Simulation summary

formula, case, functional, remark, "log10(r_net / s⁻¹) per site at 150 °C, competing reactions neglected", "log10(r_net / s⁻¹) per site at 250 °C, competing reactions neglected", "log10(r_net / s⁻¹) per site at 350 °C, competing reactions neglected"
bare TiN(100), "reaction Ru(tmm)(CO)3 → Ru(tmm)(CO)2* + CO* (Ru(tmm)(CO)3 = tricarbonyl(trimethylenemethane)ruthenium) at a full inhibitor layer of 1-octanethiol (bound by OctSH → C8H17S* + ½ H2; 5.6 per nm²), 1.78 nm² cell, gas at 10 Pa", transition-state theory on r2SCAN+rVV10, "not checked against measurements; from a constrained structure, not a true saddle; the final products' energy is unknown; with estimated vibrations", -78.7, -64.1, -54.2